evGW@r2SCAN gives BaGeAs₂O₈ (C2/m) (-2% (001) biaxial strain) a calculated E_gap of 6.97 eV.
r2SCANh gives Au₂InAlS₂Se₂ (C2) a calculated E_gap of 2.44 eV.
rVV10 predicts that BiSbTe₅ (Cm) has a calculated E_gap of 0.23 eV.
hybrid DFT (HSE06) predicts that CdBe₂S₂Se (Imm2) (-1.6% uniaxial deformation along [100]) has a calculated E_gap of 2.46 eV.
OFR2 gives Ti₂AgPtGa₂ intermetallic (P6̄m2) a calculated E_gap of 0.00 eV.
hybrid DFT (HSE06) gives Rb2Zn2OSe2 (C2/m) a calculated E_gap of 3.05 eV.
r2SCAN+SOC gives tungsten aluminum oxide (WAlO₄) (Cmmm) a calculated E_gap of 0.00 eV.
DFT-PBEsol gives FeGaAl (I4mm) a calculated E_gap of 0.00 eV.
hybrid DFT (HSE06) predicts that LaLuCu₂O₂Se₂ (P4mm) has a calculated E_gap of 2.13 eV.
DFT (LDA) gives ordered Cs₀.₅K₁.₅Te (P4̄m2) a calculated E_gap of 1.63 eV.
hybrid DFT (HSE06) predicts that TiRh₄Zn₂Ga intermetallic (P4/mmm) has a calculated E_gap of 0.00 eV.
OFR2 predicts that copper silicide (Cu₄Si) (I4/m) (+0.75% uniaxial deformation along [001]) has a calculated E_gap of 0.00 eV.
GW (G₀W₀@r2SCAN) predicts that Mg₂Zn₃S₄Te (R3m) (+1.5% (0001) biaxial strain) has a calculated E_gap of 1.79 eV.
HSE03 gives Nb₂CSi (Imm2) a calculated E_gap of 0.00 eV.
revTPSS gives anti-ThCr2Si2-type La₂BiO₂ a calculated E_gap of 0.00 eV.
M06-SX predicts that LiYAuTl (F-43m) (remark: doubtful: the gap is so narrow that the bands may be crossed or inverted) has a calculated E_gap of 0.07 eV.